Q: What does r2SCAN meta-GGA give for Si_P substitutional defect at a 90° Shockley partial with In core in cubic InP (space group F-43m, no. 216) (Burgers vector 1/6⟨112⟩, line along ⟨110⟩, glide plane (111), core structure: glide set, with the double-period reconstruction, one defect per 16.7 Å of line)?
A: The d<sub>NN</sub>(Si) at the dislocation core, q = +1 is 2.56 Å, the q_Löwdin(Si) at the dislocation core, defect charge q = +1 is -0.23 e, the distance of the lowest-energy site from the dislocation core centre, charge state +1 is 0.2 Å and the excess Voronoi volume, in the undecorated dislocation core, of the lowest-energy site for defect charge +1 is 0.9 %.